DFT results

At the r2SCAN meta-GGA level, Be3Cu12Si4 (I-43d) shows an RMS Fermi velocity vF,rms of 6.29 10⁵ m/s, a plasma frequency along the a axis of 3.77 eV, a plasma frequency ωp along b of 3.77 eV and an unscreened plasma frequency along c of 3.77 eV.

At the r2SCAN meta-GGA level, GeTa5N4 (P-6m2) shows an RMS Fermi velocity vF,rms of 4.39 10⁵ m/s, a plasma frequency along the a axis of 3.62 eV, a plasma frequency ωp along b of 3.62 eV and an unscreened plasma frequency along c of 0.73 eV.